DFT results

Li2MgY3S6 in C2/m by r2SCAN+SOC → formation enthalpy -2.1 eV per atom
C6H7FO3 in P1 by rVV10 → formation enthalpy -0.4 eV per atom
AgCu in P4/mmm by LDA (remark: doubtful: it includes the strain energy of another functional's geometry) → formation enthalpy 0.1 eV per atom
K2LiScBr6 in I4/m by PBEsol → formation enthalpy -1.9 eV per atom
La2Zn2Cu in C2/m by r2SCAN → formation enthalpy -0.3 eV per atom
MgGa2SnO6 in P-3m1 by rev-vdW-DF2 → formation enthalpy -2.1 eV per atom
Mg2CuInSe4 in P1, P1 order with 50% unlike pairs by LDA (remark: doubtful: it includes the strain energy of another functional's geometry) → formation enthalpy -0.8 eV per atom
Ag2HfTeO6 in R3 by TPSS → formation enthalpy -1.4 eV per atom
Pd4NiCoSn2 in Pmmm by MS1 (remark: doubtful: it includes the strain energy of another functional's geometry) → formation enthalpy -0.4 eV per atom
CaSn2ZnO4 in Imm2 by rev-vdW-DF2 → formation enthalpy -1.7 eV per atom
Ti2TaAlIr4Ru8 in Fmm2 by PBEsol → formation enthalpy -0.3 eV per atom
Ga4NAs2Sb in R3m by PBEsol → formation enthalpy 0.0 eV per atom
Hg3S2Se in R3m by PBEsol → formation enthalpy -0.2 eV per atom
RuNiAl2 in P4/mmm by SevenNet-0 (machine-learned potential) → formation enthalpy -0.7 eV per atom
Fe5WSi4 in P4/mmm by TM (remark: doubtful: it includes the strain energy of another functional's geometry) → formation enthalpy -0.5 eV per atom
VPd2Au in P4/mmm by RPA@r2SCAN → formation enthalpy -0.2 eV per atom
CuGaClBr3 in P1 by HSE06 (remark: doubtful: it includes the strain energy of another functional's geometry) → formation enthalpy -0.9 eV per atom
KRuO3 in Pm-3m by PBEsol → formation enthalpy -1.3 eV per atom
Gd2Ni2In in P4/mbm by HSE06 → formation enthalpy -0.5 eV per atom
ZrNbCr2Ge2 in P4mm by PBEsol → formation enthalpy -0.4 eV per atom
C4N5S3 in P-1 by PET-OMat-S (machine-learned potential) (remark: doubtful: it includes the strain energy of another functional's geometry) → formation enthalpy 0.3 eV per atom
Cd2SnS3 in Immm by SCAN (remark: doubtful: it includes the strain energy of another functional's geometry) → formation enthalpy -0.6 eV per atom
C7H7BrO4 in P-1 by rVV10 → formation enthalpy -0.6 eV per atom
MgScPt4Ge2 in Amm2 by HSE06 (remark: doubtful: it includes the strain energy of another functional's geometry) → formation enthalpy -1.0 eV per atom